Simulation summary

With evGW@r2SCAN, we obtain for monoclinic ordered CdTe0.25S0.5Se0.25 [Cm, No. 8] a theoretical bandgap energy of 1.56 eV.